Simulation summary

compound & system & functional & remark & result \\
\hline
Si(100)-(2×1), with one F on each dimer atom & etch step F2(g) → F (on a further Si and a further Si) + F (on the site's neighbour Si), with the surface's Si-Si parted (the first reaction of F2 near the Si-Si dimer bond of (*Si)2(*SiF)SiF; biaxially strained by -2%), 1.14 nm² cell & r2SCAN+rVV10 & - & vibrational zero-point correction to ΔE_ads of the unreacted molecule 0.02 eV; zero-point energy difference, product minus isolated reactants 0.05 eV \\
Ru(0001), with a quarter layer of O in hcp hollows (2×2) & reaction RuCp2 → Ru(C5H5)* + C5H5* (dissociative adsorption), 1.01 nm² cell & r2SCAN+rVV10 & - & zero-point vibrational contribution to ΔE_ads in the pre-reaction state 0.01 eV; zero-point vibrational contribution to the energy of reaction, with the separated reactants as the zero of energy and the product as the final state -0.08 eV \\
bare (0001) surface of β-Si₃N₄ & etch step *NH + HF(g) → F (on 1 Si) + *NH-H (HF splitting its H-F bond; once the site has reacted with 1 HF), A_cell = 1.50 nm² & r2SCAN+rVV10 & the surface is metastable, as it has a lower form & vibrational zero-point correction to ΔE_ads of the unreacted molecule 0.06 eV; zero-point energy difference, product minus isolated reactants 0.18 eV \\
clean (110)-oriented GaAs surface & reaction Mg(C5H5)2(g) → MgC5H5* + C5H5* (dissociative adsorption; MgC5H5 goes to the As atom and C5H5 to the Ga atom) at two bonded surface atoms (bare Ga and bare As), in-plane supercell area 1.35 nm² & r2SCAN+rVV10 & - & zero-point vibrational contribution to ΔE_ads in the pre-reaction state 0.01 eV; zero-point vibrational contribution to the energy of reaction, with the separated reactants as the zero of energy and the product as the final state -0.01 eV \\